* PtAg8 [I4/mmm]: EAM (force field) G_Hill 34.71 GPa, Hill-averaged Young's modulus 93.70 GPa, elastic tensor component C11 156.2 GPa, elastic tensor component C12 57.65 GPa, elastic tensor component C13 93.62 GPa, elastic tensor component C33 135.6 GPa